Computed values

Within PBEsol, GdPt3Ge (P4mm) is found to have a lowest optical phonon at the zone centre (negative if imaginary) of 64.49 cm⁻¹.
CdO₃Zn₂ (Cmc2₁) was studied in PBEsol, where its lowest optical phonon at the zone centre (negative if imaginary) equals 70.79 cm⁻¹.
Within MACE-MPA-0 (machine-learned potential), Pb₂ZrTiO₆ (PZT 50/50) (Pmm2) (remark: doubtful: it relaxed to a cell whose proportions differ from the given one's by over 8%) is found to have a lowest optical phonon at the zone centre (negative if imaginary) of 37.41 cm⁻¹.
Within PBEsol, RhRu₆ (R3̄m) is found to have a lowest optical phonon at the zone centre (negative if imaginary) of 75.82 cm⁻¹.
Within SevenNet-0 (machine-learned potential), Mg₂Nb₂Sc (I4/mmm) is found to have a lowest optical phonon at the zone centre (negative if imaginary) of 56.57 cm⁻¹.
Within optB88-vdW, BaCaHSb (P6₃mc) is found to have a lowest optical phonon at the zone centre (negative if imaginary) of 45.36 cm⁻¹.
Within SevenNet-0 (machine-learned potential), VAl2Mo2C5 (R3m) is found to have a lowest optical phonon at the zone centre (negative if imaginary) of -81.44 cm⁻¹.
ScI₃ (scandium triiodide) (P6₃/m) was studied in PBEsol, where its lowest optical phonon at the zone centre (negative if imaginary) equals 29.64 cm⁻¹.
C₆CrSi₄W (P3m1) was studied in SevenNet-0 (machine-learned potential), where its lowest optical phonon at the zone centre (negative if imaginary) equals 61.83 cm⁻¹.
CrRh (R3̄m) was studied in MACE-MPA-0 (machine-learned potential) (remark: not the ground state), where its lowest optical phonon at the zone centre (negative if imaginary) equals 93.89 cm⁻¹.
Pb3CdSnS5 (R3m) was studied in MACE-MPA-0 (machine-learned potential), where its lowest optical phonon at the zone centre (negative if imaginary) equals 28.29 cm⁻¹.
GePdTi (F4̄3m) was studied in SevenNet-0 (machine-learned potential), where its lowest optical phonon at the zone centre (negative if imaginary) equals 162.8 cm⁻¹.
Within PET-OMat-S (machine-learned potential), Ta₄Zr (I4/m) is found to have a lowest optical phonon at the zone centre (negative if imaginary) of 94.17 cm⁻¹.
Within r2SCAN, Hf₃Y₄ (I4/mmm) is found to have a lowest optical phonon at the zone centre (negative if imaginary) of 26.15 cm⁻¹.
Within MACE-MPA-0 (machine-learned potential), Ba₃CaCo₂O₈ (P3̄m1) (remark: not the ground state) is found to have a lowest optical phonon at the zone centre (negative if imaginary) of -98.59 cm⁻¹.
Within MACE-MPA-0 (machine-learned potential), MnPt₂ (I4₁/amd) is found to have a lowest optical phonon at the zone centre (negative if imaginary) of 47.40 cm⁻¹.